{"formula": "C6Hf4Sn2Ta3", "sg": "P-3m1, No. 164", "xc": "r2SCAN meta-GGA", "net moment [μB per atom]": 0.00}
{"formula": "In2Sn2O7", "sg": "Pnma", "xc": "r2SCAN meta-GGA", "net moment [μB per atom]": 0.00}
{"formula": "BIrMn", "sg": "Cmcm, No. 63", "xc": "r2SCAN meta-GGA", "remark": "the magnetic order is undecided", "net moment [μB per atom]": 1.07}
{"formula": "K8HC13O(OH)7", "sg": "P-1, No. 2", "xc": "r2SCAN+rVV10", "net moment [μB per atom]": 0.00}
{"formula": "Al2As2Ca3P2", "sg": "C2/c, No. 15", "xc": "r2SCAN meta-GGA", "net moment [μB per atom]": 0.00}
{"formula": "AuNTi2", "sg": "P4/nmm, No. 129", "xc": "r2SCAN meta-GGA", "remark": "the magnetic order is undecided", "net moment [μB per atom]": 0.10}
{"formula": "O6TlY3", "sg": "Ia-3, No. 206", "xc": "HSE06 hybrid DFT", "net moment [μB per atom]": 0.00}
{"formula": "Au3Cs2La6Te12", "sg": "Cmcm, No. 63", "xc": "r2SCAN meta-GGA", "net moment [μB per atom]": 0.00}